Computed values

* a free-standing (011) film of 12 cation layers cut from polar orthorhombic (Pca21) HfO2, polar axis c, with 1 × (OH⁻ added on the positive face and H⁺ added on the negative face) per 37 Å² cell: one-shot HSE06 on r2SCAN+rVV10 orbitals and geometries (remark: not checked against measurements) surface energy (mean of both faces, relative to the crystal and free H2O at 0 K) 1.14 J/m2, energy relative to the bulk monoclinic (P21/c) phase and free H2O at 0 K 291.6 meV per cation, energy of the crystal that it was cut from relative to the bulk monoclinic (P21/c) phase 71.9 meV per cation, energy change from the bare film (per pair of charges put on the faces, taking up H2O, negative if favorable) -3.794 eV
* freestanding (110)-oriented cubic Fm-3m ZrO2 thin film with a thickness of 12 cation layers, bare, held to its symmetry: LDA on r2SCAN+rVV10 geometries (remark: not checked against measurements; keeps its phase only while its symmetry is held) surface energy (mean of both faces) 1.65 J/m2, energy relative to the bulk monoclinic (P21/c) phase 408.5 meV per cation, magnitude of the difference between its faces' vacuum levels 0.00 eV
* freestanding (011)-oriented Hf0.5Zr0.5O2 thin film 4 cation layers thick, cut from the ferroelectric orthorhombic Pca2_1 phase, polar axis c, Hf and Zr in alternate planes, with 1 × (OH⁻ added on the positive face and H⁺ added on the negative face) per 37 Å² cell: HSE06 on r2SCAN+rVV10 geometries (remark: not checked against measurements) surface energy (mean of both faces, relative to the crystal and free H2O at 0 K) 0.98 J/m2, energy relative to the bulk monoclinic (P21/c) phase and free H2O at 0 K 639.5 meV per cation, energy of the crystal that it was cut from relative to the bulk monoclinic (P21/c) phase 66.5 meV per cation, energy change from the bare film (per pair of charges put on the faces, taking up H2O, negative if favorable) -3.103 eV
* AlPd (P2_13, #198), (2 0 1) surface, outer planes as cut: Al/Al/Pd/Pd at depths of 0.0/0.3/0.5/0.7 Å: rev-vdW-DF2 (remark: not checked against measurements) surface energy 2.02 J/m2
* free-standing α-Ga2O3(01-12) slab (corundum, R-3c) with 8 cation layers, indexed on a 5.0 × 5.0 × 13.4 Å cell, with 1 H2O taken up on each face per 27 Å² cell: r2SCAN on r2SCAN+rVV10 geometries (remark: the same calculation in r2SCAN+rVV10 missed its lab check) surface energy (mean of both faces, relative to the crystal and free H2O at 0 K) 0.67 J/m2, energy change from the bare film (per H2O taken up, negative if favorable) -1.436 eV
* Rh (Fm-3m, #225), (5 5 7) surface, unreconstructed, vicinal to (111): RPBE on rescaled PBEsol geometries (remark: not checked against measurements) surface energy 1.99 J/m2
* WSi2 (I4/mmm, #139), (1 0 2) surface, outer planes as cut: Si/W/Si/Si at depths of 0.0/0.4/0.8/1.2 Å, axes: 3.2 × 3.2 × 7.9 Å: RPBE//rev-vdW-DF2 (remark: not checked against measurements) surface energy 2.16 J/m2